First-principles data

formula; symmetry; functional; result
CaRu2O6; #62; r2SCAN meta-GGA; "magnitude of C_Q(Ru) 19.2 MHz; highest ν_NQR(Ru) 5.65 MHz"
ordered Sr0.5Ca0.5Ag; #123; r2SCAN meta-GGA; "magnitude of C_Q(Ca) 1.38 MHz; highest ν_NQR(Ca) 0.295 MHz; Ag-site V_zz -0.83 ×10²¹ V/m²; η_Q(Ag) 0.00"
olivine LiCoAsO4; -; r2SCAN+U; "magnitude of C_Q(Co) 103 MHz; highest ν_NQR(Co) 21.8 MHz; As-site V_zz -3.63 ×10²¹ V/m²; η_Q(As) 0.48; magnitude of C_Q(As) 27.3 MHz; highest ν_NQR(As) 14.2 MHz"
W2FeB2; #71; r2SCAN meta-GGA; "magnitude of C_Q(B) 0.363 MHz; highest ν_NQR(B) 0.191 MHz"
SrZrPt2Zn2; #164; r2SCAN meta-GGA; "magnitude of C_Q(Zr) 2.62 MHz; highest ν_NQR(Zr) 0.785 MHz; Zn-site V_zz 8.23 ×10²¹ V/m²; η_Q(Zn) 0.00; magnitude of C_Q(Zn) 24.3 MHz; highest ν_NQR(Zn) 7.28 MHz"
PbInCrCl6; #149; r2SCAN+U+rVV10; "magnitude of C_Q(Cl) 20.5 MHz; highest ν_NQR(Cl) 11.5 MHz"
CaCuZn; C2/m; r2SCAN meta-GGA; "magnitude of C_Q(Cu) 10.6 MHz; highest ν_NQR(Cu) 5.52 MHz; Zn-site V_zz -1.33 ×10²¹ V/m²; η_Q(Zn) 0.66; magnitude of C_Q(Zn) 3.93 MHz; highest ν_NQR(Zn) 1.10 MHz"
RbNbS3; #36; r2SCAN+rVV10; "magnitude of C_Q(Nb) 66.4 MHz; highest ν_NQR(Nb) 11.1 MHz"
Mn2Fe2NiIrAl2; #115; r2SCAN meta-GGA; "magnitude of C_Q(Ni) 6.40 MHz; highest ν_NQR(Ni) 3.41 MHz; Al-site V_zz 0.93 ×10²¹ V/m²; η_Q(Al) 0.90; magnitude of C_Q(Al) 3.28 MHz; highest ν_NQR(Al) 0.883 MHz"
LaIn(PO4)2; P-3; r2SCAN meta-GGA; "magnitude of C_Q(In) 146 MHz; highest ν_NQR(In) 24.4 MHz; P-site V_zz -1.17 ×10²¹ V/m²; η_Q(P) 0.00"
Cs2Na2TiTe4; #21; r2SCAN+rVV10; "magnitude of C_Q(Ti) 5.98 MHz; highest ν_NQR(Ti) 1.28 MHz; Te-site V_zz 4.00 ×10²¹ V/m²; η_Q(Te) 0.80"
Rb5O2Cl; #140; r2SCAN+rVV10; "magnitude of C_Q(Cl) 1.49 MHz; highest ν_NQR(Cl) 0.745 MHz"